Calculations on Ge(SeO3)2 in P21/c with r²SCAN yield an elastic stiffness constant C44 of 59.5 GPa, an elastic stiffness constant C55 of 42.7 GPa, an elastic stiffness constant C66 of 24.0 GPa, an elastic stiffness constant C15 of 7.4 GPa, an elastic stiffness constant C25 of 3.2 GPa and an elastic stiffness constant C35 of 3.5 GPa.
With r2SCAN+rVV10, we obtain for C12H8Cl2N2O5 in P-1 a 2p-projected electron count per C site in the occupied bands of 2.6, a barycentre of the filled part of the C 2p band referenced to the valence band edge Ev of -5.50 eV, a 1s-projected electron count per H site in the occupied bands of 0.6, a barycentre of the filled part of the H 1s band referenced to the valence band edge Ev of -6.64 eV, a 2p-projected electron count per O site in the occupied bands of 4.5 and a barycentre of the filled part of the O 2p band referenced to the valence band edge Ev of -4.44 eV.
Calculations on intermetallic Ni3Cu in I4/mmm with r2SCAN + spin-orbit coupling yield a m_orb(Cu) for M ∥ c of 0.003 μ_B and an orbital magnetic moment of copper with spins along the a axis of 0.003 μ_B.
Calculations on C5H12N2S in C2/c with r2SCAN+rVV10 yield an average net Bader charge per C atom of 0.41 e, an average net Bader charge per H atom of 0.05 e, an average net Bader charge per N atom of -1.25 e and an average net Bader charge per S atom of -0.13 e.
With r2SCAN+U+rVV10 shifted to the HSE06 gap, we obtain for Tl3Mn2Br2Cl5 in I4/mmm a n(0) of 2.03, a high-frequency dielectric constant of 4.13, a n(589 nm) of 2.09, a long-wavelength Δn of 0.018, a Δn at 589 nm of 0.020 and an Abbe number (νd) of 23.
Calculations on the rubidium mercury gold selenide RbHgAuSe2 in P2/c with r²SCAN yield a r2SCAN gap without SOC of 1.46 eV.
Calculations on intermetallic Zr2CoRh in P21/m with r²SCAN yield an electronic DOS at the Fermi energy of 0.50 per eV per atom.
Calculations on Cs2TlBiF6 in Fm-3m with HSE yield a calculated electronic band gap of 3.90 eV.
With r²SCAN, we obtain for intermetallic FeCoIrZn in F-43m a density of states at the Fermi level with spin-orbit coupling of 0.57 per eV per atom and a SOC-corrected cohesive energy of 4.44 eV/atom.
With r²SCAN, we obtain for intermetallic NiPdCuZn in F-43m a 3d-projected electron count per Zn site in the occupied bands of 10 and a centre of gravity of the occupied Zn 3d states with respect to the Fermi energy of -7.24 eV.
With r2SCAN+rVV10 shifted to the HSE06 gap, we obtain for ZrSiTe4 in Cmc21 a n(0) of 3.59, a high-frequency dielectric constant of 12.9, a n(589 nm) of 4.07, a long-wavelength Δn of 0.467, a Δn at 589 nm of 0.494 and a photon energy hν at the 1 per micron onset of direct absorption of 1.20 eV.
With r2SCAN+rVV10, we obtain for C7H11N3O5 in P21 a bulk elastic modulus of 17 GPa.
Calculations on the potassium calcium chromium chloride KCaCrCl6 in P-31c with r2SCAN+U+rVV10 yield a magnitude of the Ca quadrupole coupling constant of 1.42 MHz, a highest ν_NQR(Ca) of 0.305 MHz, a principal EFG component Vzz at the Cr site of -0.138 ×10²¹ V/m², an asymmetry parameter of the electric field gradient at Cr of 0.00, a magnitude of the Cr quadrupole coupling constant of 0.501 MHz and a highest ν_NQR(Cr) of 0.251 MHz.
Calculations on the sodium yttrium indium oxide Na2YInO4 in P2/m with HSE yield a calculated electronic band gap of 4.11 eV.
Calculations on the scandium palladium germanide Sc2PdGe3 in Cm with r²SCAN yield a 4p-projected electron count per Ge site in the occupied bands of 2.9 and a centre of gravity of the occupied Ge 4p states with respect to the Fermi energy of -3.42 eV.
Calculations on intermetallic CuAu2ZnAl in P21/m with r²SCAN yield a lightness in the CIE L*a*b* color space of 85, a CIELAB a* (+ red, − green) of 2, a CIELAB b* (+ yellow, − blue) of 1 and a C* value in CIELAB color space of 2.
Calculations on the lanthanum chromium iron phosphide LaCrFeP2 in I-4m2 with r²SCAN yield an imaginary part of the interband dielectric function at 3 eV of 9.2 and an imaginary part of the interband dielectric function at 5 eV of 10.
Calculations on Li3Ga(BO3)2 in P-1 with r²SCAN yield a bulk elastic modulus of 73 GPa.
Calculations on BiTi4S8 in C2 with r²SCAN yield an elastic stiffness constant C44 of 22.9 GPa, an elastic stiffness constant C55 of 26.2 GPa, an elastic stiffness constant C66 of 44.7 GPa, an elastic stiffness constant C15 of 8.9 GPa, an elastic stiffness constant C25 of -6.9 GPa and an elastic stiffness constant C35 of -0.6 GPa.
With r2SCAN+rVV10, we obtain for the calcium lanthanum selenide CaLaSe2 in I41/amd a volume-specific absorption cross-section σ_abs/V of a small sphere in H₂O (400–700 nm) of 11 μm²/μm³ and a volume-specific absorption cross-section σ_abs/V of a small sphere in H₂O (700–1350 nm) of 28 μm²/μm³.
Calculations on intermetallic La2ZrPd9 in P4/mmm with r²SCAN yield a real permittivity ε′ at 633 nm of 25 and an imaginary part of the relative permittivity at 633 nm of 26.
Calculations on Sr10Al2ClF25 in Fd-3m with r2SCAN + spin-orbit coupling yield a hole-band spin splitting of 0.00 meV, a linear-in-k valence-band spin-splitting parameter of 0.00 eV Å, a CB spin splitting of 0.00 meV and a conduction-band spin-splitting coefficient α of 0.00 eV Å.
Calculations on intermetallic Ca4ZnGa in P4/mmm with r²SCAN yield a 3d-projected electron count per Zn site in the occupied bands of 10, a centre of gravity of the occupied Zn 3d states with respect to the Fermi energy of -7.15 eV, a 4s-projected electron count per Ga site in the occupied bands of 1.7, a centre of gravity of the occupied Ga 4s states with respect to the Fermi energy of -5.78 eV, a 4p-projected electron count per Ga site in the occupied bands of 3.1 and a centre of gravity of the occupied Ga 4p states with respect to the Fermi energy of -1.36 eV.
With r2SCAN+rVV10, we obtain for AuAsTe in Cm a ρλ product along the least favorable axis of 24.0 ×10⁻¹⁶ Ω m².
Calculations on intermetallic Ta6Mo in C2/m with r²SCAN yield an average volume per atom of 17.7 Å³ per atom.
With r²SCAN, we obtain for V4As2N in Pbam a Bader volume averaged over V sites of 10.3 Å³, a Bader volume averaged over As sites of 19.6 Å³ and a Bader volume averaged over N sites of 10.4 Å³.
Calculations on the gallium tin fluoride Ga2SnF8 in P-3m1 with r2SCAN + spin-orbit coupling yield a SOC-corrected r2SCAN band gap of 3.06 eV.
Calculations on intermetallic Sc7Hf in Fm-3m with r²SCAN yield a density of states at the Fermi level with spin-orbit coupling of 1.56 per eV per atom and a SOC-corrected cohesive energy of 4.15 eV/atom.
With r²SCAN, we obtain for intermetallic ScHfRuRh in P4mm a wavelength of the reflectance dip of 430 nm and a reflectance R(λ_dip) of 38 %.
Calculations on intermetallic RuRh4Pt4 in I4/mmm with r²SCAN yield a magnetization of 0.19 T and a P(EF) of 30 %.
Calculations on La3(BO3)S3 in P-1 with r²SCAN yield an elastic stiffness constant C11 of 141 GPa, an elastic stiffness constant C12 of 54.9 GPa, an elastic stiffness constant C13 of 65.0 GPa, an elastic stiffness constant C22 of 147 GPa, an elastic stiffness constant C23 of 61.8 GPa and an elastic stiffness constant C33 of 139 GPa.
With GW (G0W0 from r2SCAN), we obtain for BaAl2Sb2O7 in R32 a calculated smallest direct gap of 5.94 eV, a Z factor at the valence band edge of 0.80, a quasiparticle weight at the conduction band minimum of 0.83, a calculated SOC-corrected band gap of 5.68 eV and a calculated direct band gap with SOC of 5.93 eV.